Calculated properties

With HISS, we obtain for Ag₂GeSbS₄ in Pmn2₁, no. 31 a theoretical band gap Eg of 0.00 eV.
Calculations on Nb substituting for Sn in AgInSnTe4 in I-4 (1 in 5) with hybrid DFT (HSE06) (remark: doubtful: it includes the strain energy of another functional's geometry) yield a substitution energy of 0.49 eV.
With DFT (LDA), we obtain for Sb substituting for Se (5-fold site) in MnSe in Amm2 (1 in 12) (remark: doubtful: it includes the strain energy of another functional's geometry) a substitution energy of 1.88 eV.
With MACE-MPA-0 (machine-learned potential), we obtain for Lu substituting for Y in YMn2PN in Cmcm (1 in 6) a substitution energy of 0.01 eV.
With DFT (PBEsol), we obtain for the (100) surface plane of CoNiSi₂ in P2₁, no. 4 (thickness t = 4.4 Å) a work function φ of 4.81 eV.
With DFT (r2SCAN), we obtain for the (112̄0) surface plane of InGaAs₂ in R3̄m, no. 166 (thickness t = 9.6 Å) a DOS within ~0.2 eV of EF of 0.170 states/eV per atom.
With WC, we obtain for a neutral oxygen vacancy (Vac_O) (site 4 of 4) in ZnV₂O₄ in R3m, no. 160 (simulation box of 28 atoms) a M_tot per cell of 16 Bohr magnetons and a largest local spin magnetic moment μ_spin of 2.120 Bohr magnetons.
With r2SCAN+SOC, we obtain for substitutional niobium on the tantalum site (Nb_Ta) (site 5 of 5) in Ta₅C₂N₃ in Cm, no. 8 (1 out of 15) a DOS within ~0.4 eV of EF of 0.448 states/eV per atom.